Computed values

At the r2SCAN molecular dynamics level, one impact of a neutral 25 eV H atom on reconstructed amorphous Al2O3 with F (target at 0 K, bombarded at normal incidence, line of incidence 1.32 Å from F (0.7 Å above the surface) and 1.45 Å from Al (0.5 Å deep), depth zero at the highest host atom, negative on the vacuum side) (remark: one trajectory, not a mean; a learned potential made the glass) shows a distance from the impinging particle to its closest neighbor after 5.7 fs of simulation time of 0.92 Å, a distance from the impinging particle to its closest neighbor after 6.5 fs of simulation time of 0.62 Å, a distance from the impinging particle to its closest neighbor after 10.3 fs of simulation time of 0.84 Å, a distance from the impinging particle to its closest neighbor after 13.4 fs of simulation time of 1.65 Å, a distance from the impinging particle to its closest neighbor after 16.4 fs of simulation time of 1.64 Å and a distance from the impinging particle to its closest neighbor after 20.3 fs of simulation time of 2.96 Å. At the r2SCAN molecular dynamics level, one impact of a neutral 25 eV He atom on bare (0001) surface of β-Si3N4 in a reconstructed form (normally incident, aimed 1.78 Å from N at depth 0.8 Å and 0.46 Å from Si at depth 1.9 Å, substrate temperature 0 K, depths relative to the highest substrate atom, negative above it) (remark: the pseudopotentials make the closest collision's repulsion too low; one trajectory, not a mean) shows a distance from the impinging particle to its closest neighbor after 0.4 fs of simulation time of 2.83 Å, a distance from the impinging particle to its closest neighbor after 2.2 fs of simulation time of 2.36 Å, a distance from the impinging particle to its closest neighbor after 4.1 fs of simulation time of 2.00 Å, a distance from the impinging particle to its closest neighbor after 6 fs of simulation time of 1.43 Å, a distance from the impinging particle to its closest neighbor after 8.4 fs of simulation time of 0.90 Å and a distance from the impinging particle to its closest neighbor after 8.9 fs of simulation time of 0.89 Å. At the r2SCAN molecular dynamics level, one impact of a neutral 5 eV H atom on initially bare Si(100), with buckled dimers (p(2×2)), after adding 13.5 F per nm² (incident along the normal, aimed at a point 0.1 Å from the highest Si atom, on a line that passes 1.30 Å from F 0.8 Å above the top and 1.50 Å from F 0.6 Å above the top, slab at 0 K, depths below the host's highest atom, negative above it) (remark: one trajectory, not a mean) shows a distance from the impinging particle to its closest neighbor after 0.3 fs of simulation time of 2.86 Å, a distance from the impinging particle to its closest neighbor after 2.3 fs of simulation time of 2.32 Å, a distance from the impinging particle to its closest neighbor after 4.4 fs of simulation time of 1.84 Å, a distance from the impinging particle to its closest neighbor after 6.8 fs of simulation time of 1.40 Å, a distance from the impinging particle to its closest neighbor after 8.9 fs of simulation time of 1.11 Å and a distance from the impinging particle to its closest neighbor after 10.5 fs of simulation time of 1.37 Å. According to r2SCAN molecular dynamics, one impact of a neutral 15 eV Ar atom on initially bare W(110), after adding 14.2 O per nm² (incident along the normal, aimed at a point 0.1 Å from the highest atom, which is O, on a line that passes 0.11 Å from O 1.2 Å above the top and 1.60 Å from W at the top, slab at 0 K, depths below the host's highest atom, negative above it) (remark: one trajectory, not a mean) has a distance from the impinging particle to its closest neighbor after 91.1 fs of simulation time of 2.43 Å, a distance from the impinging particle to its closest neighbor after 105.8 fs of simulation time of 3.21 Å and a distance from the impinging particle to its closest neighbor after 120.4 fs of simulation time of 3.62 Å.